interstitial O near the interface of SiO2 on the polar faces of Al0.25Ga0.75N, 5.7 Å into the amorphous SiO2 from interface 2, the N face, (000-1), of Al0.25Ga0.75N against SiO2, bonded to 1 O + 1 Si at charge +1, bonded to 1 Ga + 1 Si at charge -2 by HSE06 (remark: one site in one model; this method missed its lab check) => A_iso(17O) of the atom with the highest spin population, q = +1 -50.5 MHz